When orthorhombic La2CoTiS5 (Cmc21, No. 36) is calculated with r2SCAN+rVV10, the mean atomic volume is 20.2 Å^3/atom. We ran r2SCAN+rVV10 on tetragonal AgCu2SbS4 (I-42m, No. 121) and found that its enthalpy of formation is -0.26 eV per atom. When orthorhombic FeGeS2 (Pnma, No. 62) is calculated with r2SCAN+rVV10, the D_calc is 4.02 g/cm^3 and the cohesive energy E_c is 4.13 eV per atom. When tetragonal SrSnSe2 (P4/mmm, No. 123) is calculated with r2SCAN+rVV10, the shear elastic modulus is 28 GPa and the Young's modulus of elasticity is 70 GPa. We ran r2SCAN on orthorhombic NiTi5P2S4 (Pmma, No. 51) and found that its enthalpy of formation is -1.39 eV per atom. When triclinic CrWF7 (P-1, No. 2) is calculated with r2SCAN+U+rVV10, the mean atomic volume is 13.3 Å^3/atom. When tetragonal Ta4C3(110) (P4122, No. 91) is calculated with r2SCAN, the E_vac − E_F is 3.71 eV. We ran r2SCAN on rhombohedral Cu3Sc5S4 (R-3m, No. 166) and found that its mean atomic volume is 17.2 Å^3/atom.